1. orthorhombic TlCuSe₄ (space group P2₁2₁2₁, #19), temperature: 300: r2SCAN+rVV10 lattice thermal conductivity along the most conductive direction at 300 K (BTE, r2SCAN) 0.28 W m-1 K-1, direction-averaged phonon thermal conductivity of the isotopically pure crystal at 300 K from the Boltzmann transport equation with r2SCAN 0.27 W m-1 K-1, four-phonon scattering rate of heat-carrying phonons normalized to their total rate at 300 K (Boltzmann equation, r2SCAN functional) 22.3 %, Λ_50 at 300 K (phonon BTE, r2SCAN) 7.8 nm, lattice thermal conductivity along the a axis at 300 K from the Boltzmann transport equation with r2SCAN 0.28 W m-1 K-1, κ_lat,b (300 K, BTE, r2SCAN) 0.28 W m-1 K-1
2. Lu2Cu6In3GaO12 (space group P-31m): r2SCAN+U density ρ 6.86 g/cm3, energy above the convex hull of competing phases 38 meV atom⁻¹
3. rhombohedral Mg₇Mn₃V₃O₁₃ (space group R3, #146): r2SCAN incompressibility 171 GPa
4. tetragonal Hf₂CoCuSn₂ (space group I4̄2d, #122): HSE06 computed smallest valence-to-conduction band separation at the same k-point 0.76 eV
5. orthorhombic RhAsSe (space group Pmn2₁, #31): HSE06 computed smallest valence-to-conduction band separation at the same k-point 1.60 eV
6. BiInS2 (space group P63/mmc), (0001) surface: r2SCAN+rVV10 IP 4.72 eV
7. Li2VO2F (space group P-3m1): r2SCAN+U modulus of elasticity in shear 72 GPa, Young modulus 177 GPa
8. AlB3O6 (space group P63/m): HSE06 computed smallest valence-to-conduction band separation at the same k-point 8.21 eV
9. NaSrCa2Nb4O12 (space group Pmmn): r2SCAN incompressibility 174 GPa
10. (110)-oriented tetragonal Ag₂BiZn₂AlTe₂O₁₂ surface (space group I4₁/acd, #142): r2SCAN surface energy σ 1.25 J/m^2
11. HgCd2SeS2 (space group Cmc21): strained cells' levels (r2SCAN, without spin-orbit coupling) electron DP constant 4.4 eV
12. trigonal MgZr₂N₃ (space group P3̄m1, #164), spin-orbit: if heavy: r2SCAN 300 K resistivity of 8-nm-wide square nanowires from r2SCAN, corrected for spin-orbit interaction where applicable 62.1 μΩ-cm
13. orthorhombic HgCdAs₂P₂ (space group C222, #21): r2SCAN+rVV10 magnetic moment 0.00 μB per atom
14. AlS (space group C2/m): r2SCAN formation enthalpy -0.98 eV atom⁻¹
15. Si3As4O12 (space group R3c), (11-20) surface: r2SCAN+rVV10 (remark: perhaps lowered by a distortion) surface energy σ 0.64 J/m^2
16. Zr6ReOs2 (space group I4/mmm), gap: HSE06, wavelength: 365, period: 100, width: 30, height: 150: r2SCAN, with independent particles optical constant n of the film at a wavelength of 365 nm 3.14, imaginary part of the film's refractive index at 365 nm 3.37
17. trigonal CaAl₂C₂ (space group P3̄m1, #164): r2SCAN's bands and phonons, by Fröhlich's formula Fröhlich parameter max(α_e, α_h) with r²SCAN phonons 0.8
18. La2AuGe3 (space group P-6m2): r2SCAN formation enthalpy -0.87 eV atom⁻¹
19. Lu4HfGe2O12 (space group Pmmn): r2SCAN lattice thermal conductivity along the most conductive direction at 300 K (BTE, r2SCAN) 14.15 W m-1 K-1
20. hexagonal InSn (space group P6₃/mmc, #194): r2SCAN formation enthalpy 0.12 eV atom⁻¹
21. monoclinic La₂Ti₂SiO₉ (space group C2/m, #12): r2SCAN with independent particles and HSE06's gap, where absorption reaches 1 per μm threshold energy hν for an absorption coefficient of 1 per micron 4.50 eV
22. orthorhombic manganese silicon nitride (space group Pna2₁, #33): derived from Berry phases under strain for piezoelectricity (r2SCAN, with HSE06's ε∞) clamped-film sensing figure of merit 8.3 GV/m
23. Na2NiC4 (space group C2/m): HSE06 high-frequency dielectric constant ε_∞ 4.22, frequency of the lowest Γ-point optical mode 82 1/cm, maximum phonon frequency ω_max at Γ (with NAC) 2035 1/cm
24. orthorhombic Pb₃SbTe₂ (space group Immm, #71): r2SCAN+rVV10 computed band-gap energy 0.00 eV
25. Nb2Ge (space group Pmmn): r2SCAN magnetic moment 0.00 μB per atom
26. orthorhombic ZnBe₂Se₂S (space group Imm2, #44): r2SCAN cell volume per atom 17.9 Å3/atom
27. rhombohedral Ag₈SF₆ (space group R3̄, #148): HSE06 minimum vertical separation between the two lowest conduction bands near the CBM (HSE06, up to 5 eV) 2.71 eV, HSE06 max(⟨m_e*⟩, ⟨m_h*⟩) 1.63 mₑ, HSE06 contrast between electron and hole directions 1.0
28. orthorhombic Ge₃TeSe₂ (space group Pnma, #62): r2SCAN+rVV10 cell volume per atom 25.3 Å3/atom
29. (110)-oriented L12 Ni₃Ge surface (space group Pm3̄m, #221): r2SCAN work function 4.69 eV
30. In3GaO6 (space group R-3), (21-34) surface: r2SCAN surface energy σ 1.31 J/m^2
31. monoclinic SrLaMoTcO₆ (space group Pc, #7): r2SCAN+U computed smallest valence-to-conduction band separation at the same k-point 1.82 eV, computed band gap in the presence of spin-orbit coupling 1.67 eV
32. orthorhombic ErWB₄ (space group Pbam, #55), temperature: 300: r2SCAN lattice thermal conductivity along the most conductive direction at 300 K (BTE, r2SCAN) 41.47 W m-1 K-1, direction-averaged phonon thermal conductivity of the isotopically pure crystal at 300 K from the Boltzmann transport equation with r2SCAN 39.65 W m-1 K-1, four-phonon scattering rate of heat-carrying phonons normalized to their total rate at 300 K (Boltzmann equation, r2SCAN functional) 2.5 %, Λ_50 at 300 K (phonon BTE, r2SCAN) 252.7 nm, lattice thermal conductivity along the a axis at 300 K from the Boltzmann transport equation with r2SCAN 35.44 W m-1 K-1, κ_lat,b (300 K, BTE, r2SCAN) 31.10 W m-1 K-1